DFT results

KSSe3U (space group P21/m, #11) was studied in r²SCAN+rVV10, where its me* at 10° from [10−1] equals 26 m_0, its b-axis electron effective mass equals 27 m_0 and its me* at 21° from [101] equals 41 m_0.
CeLi2N2 (space group P-3m1, #164) was studied in r²SCAN shifted to the HSE06 gap, where its n∞ equals 2.59, its high-frequency dielectric constant equals 6.70, its n(589 nm) equals 2.82, its long-wavelength birefringence equals 0.309, its birefringence Δn at 589 nm equals 0.377 and its Abbe number equals 7.4.
Within r²SCAN+rVV10, Sr4AsSe2Cl (space group I4/mmm) is found to have a ΔHf of -2.20 eV/atom.
Tl2Ni(H2P2O7)2·2H2O (space group P-1, #2) was studied in r²SCAN+U+rVV10, where its K/μ equals 2.08, its longitudinal sound velocity equals 3.23 km s⁻¹, its transverse elastic wave velocity vt equals 1.75 km s⁻¹, its Debye sound velocity vD equals 1.95 km s⁻¹, its TD equals 259 K and its κ_min equals 0.74 W/mK.
TaW3 (space group P4/mmm, #123) was studied in r2SCAN, where its shortest Ta–W bond length equals 2.77 Å and its minimum W–W interatomic distance equals 2.77 Å.
Within r²SCAN+U, O4VW (space group P-1, #2) is found to have an EFG tensor eigenvalue Vzz for V of -7.40 ×10²¹ V/m², an EFG asymmetry parameter η at the V site of 0.41, a magnitude of e²qQ/h at the V site of 9.30 MHz, a V NQR frequency ν_NQR (highest line) of 1.96 MHz, an EFG tensor eigenvalue Vzz for W of 6.36 ×10²¹ V/m² and an EFG asymmetry parameter η at the W site of 0.26.
Within r²SCAN+rVV10, C2H5ClN4 (space group P21/c, #14) is found to have a C 2p orbital occupancy per atom of 2.5, a carbon 2p band centre (filled states only, valence band top at zero) of -5.76 eV, a H 1s orbital occupancy per atom of 0.6, a hydrogen 1s band centre (filled states only, valence band top at zero) of -7.10 eV, a N 2p orbital occupancy per atom of 3.5 and a nitrogen 2p band centre (filled states only, valence band top at zero) of -5.31 eV.
Ga2O5Ti (space group C2/c, #15) was studied in HSE06, where its computed band-gap energy equals 4.06 eV.
Co3S2Se2V (space group Cmm2, #35) was studied in r2SCAN, where its largest sphere-integrated spin magnetic moment equals 1.81 Bohr magnetons.
Within r2SCAN, CoGeNb (space group Pnma, #62) is found to have a magnitude of e²qQ/h at the Co site of 17.9 MHz, a Co NQR frequency ν_NQR (highest line) of 3.73 MHz, an EFG tensor eigenvalue Vzz for Ge of 2.91 ×10²¹ V/m², an EFG asymmetry parameter η at the Ge site of 0.65, a magnitude of e²qQ/h at the Ge site of 13.8 MHz and a Ge NQR frequency ν_NQR (highest line) of 2.22 MHz.
Within r2SCAN, Mn4CuAlC2 (space group P-6m2) is found to have a Mn 3d orbital occupancy per atom of 5.6, an EF-referenced center of mass of the occupied Mn 3d partial DOS of -2.83 eV, a Cu 3d orbital occupancy per atom of 9.7, an EF-referenced center of mass of the occupied Cu 3d partial DOS of -2.93 eV, an Al 3p orbital occupancy per atom of 2.4 and an EF-referenced center of mass of the occupied Al 3p partial DOS of -3.84 eV.
Within r²SCAN+rVV10, the 121Sb Mössbauer spectrum of GaSbSr (space group Pnma, #62) is found to have a Sb isomer shift relative to InSb of 0.84 mm/s, a Sb quadrupole coupling constant of -12.63 mm/s, an EFG tensor eigenvalue Vzz for Sb of 28.8 ×10²¹ V/m² and an EFG asymmetry parameter η at the Sb site of 0.29.